| Compound | Symmetry | Method | Result |
|---|---|---|---|
| NiV3O8 | P1 | r2SCAN+U shifted to the HSE06 gap | long-wavelength refractive index 2.45; optical dielectric constant 6.00; n at 589 nm 2.70; long-wavelength birefringence 0.330; Δn(589 nm) 0.492; direct optical absorption onset E_onset at 1 μm⁻¹ 2.34 eV |
| Ca2ScMoO6 | No. 12 | r2SCAN+U shifted to the HSE06 gap | long-wavelength refractive index 2.21; optical dielectric constant 4.90; n at 589 nm 2.32; long-wavelength birefringence 0.082; Δn(589 nm) 0.090; direct optical absorption onset E_onset at 1 μm⁻¹ 2.66 eV |
| TlOH | No. 4 | r2SCAN+rVV10 shifted to the HSE06 gap | long-wavelength refractive index 2.36; optical dielectric constant 5.55; n at 589 nm 2.59; long-wavelength birefringence 0.135; Δn(589 nm) 0.237; direct optical absorption onset E_onset at 1 μm⁻¹ 3.00 eV |
| C4H16Cd2O15S | C2/c | r2SCAN+rVV10 shifted to the HSE06 gap | long-wavelength refractive index 1.56; optical dielectric constant 2.44; n at 589 nm 1.57; long-wavelength birefringence 0.101; Δn(589 nm) 0.105; Abbe value 68 |
| Ba2YTaO6 | No. 87 | r2SCAN shifted to the HSE06 gap | long-wavelength refractive index 2.01; optical dielectric constant 4.04; n at 589 nm 2.05; long-wavelength birefringence 0.007; Δn(589 nm) 0.008; Abbe value 37 |
| Ba2MgRhO6 | Fm-3m | r2SCAN shifted to the HSE06 gap | long-wavelength refractive index 2.90; optical dielectric constant 8.41; n at 589 nm 2.54; direct optical absorption onset E_onset at 1 μm⁻¹ 1.43 eV; calculated absorption onset relative to the band gap 0.43 eV; direct optical absorption onset E_onset at 10 μm⁻¹ 1.65 eV |
| C12H14CoN4O6 | No. 2 | r2SCAN+rVV10 shifted to the HSE06 gap | long-wavelength refractive index 1.73; optical dielectric constant 3.00; n at 589 nm 1.78; long-wavelength birefringence 0.389; Δn(589 nm) 0.440; Abbe value 19 |
| LiAgAl2Se4 | I-4 | r2SCAN shifted to the HSE06 gap | long-wavelength refractive index 2.29; optical dielectric constant 5.26; n at 589 nm 2.41; long-wavelength birefringence 0.024; Δn(589 nm) 0.025; Abbe value 15 |
| HgNbI6 | No. 12 | r2SCAN+rVV10 shifted to the HSE06 gap | long-wavelength refractive index 2.87; optical dielectric constant 8.23; n at 589 nm 2.65; long-wavelength birefringence 0.601; Δn(589 nm) 2.042; direct optical absorption onset E_onset at 1 μm⁻¹ 1.53 eV |
| K2Pb2Te2Se | No. 12 | r2SCAN shifted to the HSE06 gap + spin-orbit coupling | long-wavelength refractive index 3.03; optical dielectric constant 9.20; n at 589 nm 2.96; long-wavelength birefringence 0.909; Δn(589 nm) 0.499; direct optical absorption onset E_onset at 1 μm⁻¹ 0.91 eV |
| Sr5W2N7 | No. 2 | r2SCAN shifted to the HSE06 gap | long-wavelength refractive index 2.33; optical dielectric constant 5.42; n at 589 nm 2.51; long-wavelength birefringence 0.156; Δn(589 nm) 0.247; direct optical absorption onset E_onset at 1 μm⁻¹ 2.25 eV |
| C8H5FeNO2 | No. 19 | r2SCAN+rVV10 shifted to the HSE06 gap | long-wavelength refractive index 1.77; optical dielectric constant 3.14; n at 589 nm 1.81; long-wavelength birefringence 0.016; Δn(589 nm) 0.023; Abbe value 33 |